r²SCAN+U+rVV10 shifted to the HSE06 gap gives TlFe2Cl6 (C2) a zero-frequency electronic refractive index of 1.86, an optical permittivity ε_opt of 3.48, a refractive index at a wavelength of 589 nm of 1.97, a static electronic birefringence of 0.061, a birefringence at 589 nm of 0.097 and a threshold energy for direct absorption of 1 per micrometer of 2.52 eV.

DFT-r2SCAN gives SrLu2O4 (Pnma) a Pugh's ratio B/G of 1.74, a longitudinal wave speed c_L of 5.29 km/s, a transverse elastic wave velocity v_t of 3.01 km/s, a mean sound speed of 3.35 km/s, a T_D of 415 K and a minimum lattice thermal conductivity of 1.1 W/(m K).